Within MACE-MPA-0 (machine-learned potential), Al2GaC in No. 194 is found to have a bulk modulus of 85 GPa.

YLaSi2O7 in No. 5 was studied in DFT (r2SCAN), where its bulk modulus equals 131 GPa.